First-principles data

Task: estimate the HSE06, on the structure from r2SCAN result for ilmenite-type lithium tantalate (R-3).
Answer: ion-clamped dielectric constant from the HSE06 hybrid functional 3.70
Experiment gives LiTaO3 (R3c) an electronic permittivity of 4.497 (single crystal, in the basal plane, 300 K, polarized infrared reflectivity).

Task: estimate the HSE06, on the structure from r2SCAN+rVV10 result for cubic NbMnTe (F-43m).
Answer: ion-clamped dielectric constant from the HSE06 hybrid functional 23.31

Q: What does HSE06, on the structure from r2SCAN+rVV10 give for SnGeTe2 (Pmc21)?
A: The ion-clamped dielectric constant from the HSE06 hybrid functional is 17.83.

Task: estimate the HSE06, on the structure from r2SCAN+rVV10 result for Li3Ti4NiPt3In3Sn (Cm).
Answer: ion-clamped dielectric constant from the HSE06 hybrid functional 19.63